DFT results

With DFT (r2SCAN), we obtain for NaBa4Re3O12 (space group Im-3m) a distance to the next valence band of 0.00 eV.
With r²SCAN+rVV10, we obtain for RbTl2ErBr6 (space group R3) a distance to the next valence band of 0.14 eV.
With DFT (r2SCAN), we obtain for Ca2BiIrO8 (space group Cmmm) a distance to the next valence band of 0.35 eV.
With DFT (r2SCAN), we obtain for Sr3Al2MoO9 (space group P-3m1) a distance to the next valence band of 0.05 eV.
Calculations on KBiP4O12 (space group P2_1) with DFT (r2SCAN) yield a distance to the next valence band of 0.02 eV.
With DFT (r2SCAN), we obtain for KCuF6 (space group C2/m) a distance to the next valence band of 0.10 eV.
With r²SCAN+rVV10, we obtain for KNa2LaBr6 (space group R3) a distance to the next valence band of 0.00 eV.
With r²SCAN+rVV10, we obtain for Mg2Ga2SeS4 (space group P-3m1) a distance to the next valence band of 0.00 eV.
With DFT (r2SCAN), we obtain for LiPbYF6 (space group P-31c) a distance to the next valence band of 0.41 eV.
With r²SCAN+rVV10, we obtain for C6H4BrNO3 (space group P2_1/c) a distance to the next valence band of 0.00 eV.
Calculations on SmSnF7 (space group P2_1/c) with DFT (r2SCAN) yield a distance to the next valence band of 0.00 eV.
With DFT (r2SCAN), we obtain for Sb2O(SO4)(TeO3) (space group P-1) a distance to the next valence band of 0.23 eV.
With r²SCAN+rVV10, we obtain for ordered Mg0.5Hg0.5Se (space group P3m1) a distance to the next valence band of 0.00 eV.
Calculations on CsHgBr3 (space group P3_121) with r²SCAN+rVV10 yield a distance to the next valence band of 0.22 eV.
Calculations on α-HC(NH2)2SnI3 (space group Amm2) with DFT (r2SCAN) yield a distance to the next valence band of 1.27 eV.
With r²SCAN+rVV10, we obtain for BiCuS2 (space group R-3m) a distance to the next valence band of 0.41 eV.
With DFT (r2SCAN), we obtain for K5BaH7 (space group Cmcm) a distance to the next valence band of 0.00 eV.
Calculations on K3Ta(O2)4 (space group I-42m) with DFT (r2SCAN) yield a distance to the next valence band of 0.10 eV.
Calculations on LiMg4Fe2H13 (space group P6_3/mmc) with DFT (r2SCAN) yield a distance to the next valence band of 0.00 eV.
With DFT (r2SCAN), we obtain for CsRbPdF6 (space group P3m1) a distance to the next valence band of 0.00 eV.
With r²SCAN+rVV10, we obtain for Fr2ScBr5 (space group P4/mmm) a distance to the next valence band of 0.16 eV.
With DFT (r2SCAN), we obtain for K4H3F (space group Pm-3m) a distance to the next valence band of 0.00 eV.
Calculations on SrZr(BO3)2 (space group R-3) with DFT (r2SCAN) yield a distance to the next valence band of 0.24 eV.
With DFT (r2SCAN), we obtain for Cs2PbF6 (space group P-3m1) a distance to the next valence band of 0.00 eV.
Calculations on RbZnIBr2 (space group P2_1/m) with r²SCAN+rVV10 yield a distance to the next valence band of 0.00 eV.
With DFT (r2SCAN), we obtain for Cs2GeTe3O12 (space group R-3m) a distance to the next valence band of 0.06 eV.
With r²SCAN+rVV10, we obtain for RbAgThTe3 (space group Cmcm) a distance to the next valence band of 0.16 eV.
Calculations on Ba2MgS2Cl2 (space group I4/mmm) with r²SCAN+rVV10 yield a distance to the next valence band of 0.33 eV.
Calculations on RbNdTe4 (space group P4/nbm) with r²SCAN+rVV10 yield a distance to the next valence band of 0.70 eV.
Calculations on ordered BaBr1.5Cl0.5 (space group Pn-3m) with r²SCAN+rVV10 yield a distance to the next valence band of 0.00 eV.
Calculations on Ca2MgV2O8·2H2O (space group P-1) with DFT (r2SCAN) yield a distance to the next valence band of 0.12 eV.
Calculations on Rb2CdAsH (space group P2_1/m) with r²SCAN+rVV10 yield a distance to the next valence band of 0.00 eV.